Computed values

r²SCAN+rVV10 run on NaTa2Te4 in C2/m finished: mean ε2 over 800–2500 nm (interband only, no Drude term) = 11
r²SCAN run on Al5Mg7Ba in No. 44 finished: spectral width of the hyperbolic regime = 0.00 eV, mean ε2 over 800–2500 nm (interband only, no Drude term) = 69
r²SCAN run on CsPrCr2O8 in P-3m1 (remark: 4f levels left out) finished: energy above hull (E_hull) = 1 meV atom⁻¹, crystal density = 3.34 g/cm³
r²SCAN run on Sc2ZrZn3 in P-3m1 finished: average QTAIM atomic volume of Sc = 12.2 Å³, average QTAIM atomic volume of Zr = 17.8 Å³, average QTAIM atomic volume of Zn = 22.8 Å³
r²SCAN run on Ga3Ir4ZrY2 in No. 115 finished: N(E_F) = 0.44 per eV per atom
r²SCAN+rVV10 run on SnCaK2Br6 in No. 146 finished: energy above hull (E_hull) = 45 meV atom⁻¹, E_coh = 3.35 eV atom⁻¹, crystal density = 3.39 g/cm³, ΔH_f (incl. SOC) = -1.707 eV atom⁻¹
r²SCAN+U run on vanadium(III) oxyfluoride (VOF) in No. 62 finished: net spin moment = 0.67 μB per atom
r²SCAN run on PtLa6O12 in No. 148 finished: in-plane (ab) hole effective mass = 16 m_e, hole effective mass along the c axis = 21 m_e